DFT results

NiTiGe2 (space group Pmn21, orthorhombic) (-2.25% (001) biaxial strain) was studied in SevenNet-l3i5 (machine-learned potential) (remark: doubtful: it relaxed to a cell whose proportions differ from the given one's by over 8%), where its strain energy equals 8.877 meV per atom and its mean in-plane normal stress in the tension-positive convention equals -4.083 GPa.
Within GGA-PBE, Li4SrCTe (space group R3m, rhombohedral) is found to have a wavenumber of the lowest-lying optical phonon at the Brillouin zone centre (negative if imaginary) of 54.66 cm^-1.